DFT results

CaPt2BiSb [P21/m] was studied in r2SCAN meta-GGA, where its average nearest-neighbor distance around Ca (CN = 17) equals 3.604 angstrom.